Computed values

compound & symmetry & theory & remark & d$_{11}$ [pC/N] & d$_{12}$ [pC/N] & d$_{13}$ [pC/N] & d$_{14}$ [pC/N] & d$_{15}$ [pC/N] & d$_{16}$ [pC/N] \\
\hline
Sr$_4$Sn$_4$O$_{11}$ & P1 & DFT (r2SCAN) & signs depend on the cell's orientation & -8.0 & 0.7 & -5.1 & -4.4 & 4.5 & 20.1 \\